Calculated properties

When orthorhombic potassium uranate (Pbam, orthorhombic) is calculated with DFT-r2SCAN, the mean electron effective mass is 15.00 m_e.

We ran r2SCAN+rVV10 on monoclinic AlSeBr$_{7}$ (Pc, monoclinic) and found that its mean electron effective mass is 2.40 m_e.

When monoclinic V$_{2}$UNa$_{3}$S$_{6}$ (C2/m, monoclinic) is calculated with DFT-r2SCAN, the mean electron effective mass is 4.40 m_e.

We ran r2SCAN+rVV10 on monoclinic C$_{6}$H$_{16}$Ag$_{2}$Br$_{4}$N$_{2}$ (P2$_{1}$/c, monoclinic) and found that its mean electron effective mass is 0.73 m_e.

We ran r2SCAN+rVV10 on tetragonal MgFrSb (P4/nmm, tetragonal) and found that its mean electron effective mass is 0.33 m_e.

When C4H3BrClN3 (P21/c) is calculated with r2SCAN+rVV10, the mean electron effective mass is 3.80 m_e.

When monoclinic InCsS$_{2}$ (C2/c, monoclinic) is calculated with r2SCAN+rVV10, the mean electron effective mass is 0.32 m_e.

We ran DFT-r2SCAN on monoclinic ErCs$_{3}$F$_{6}$ (C2/m, monoclinic) and found that its mean electron effective mass is 0.50 m_e.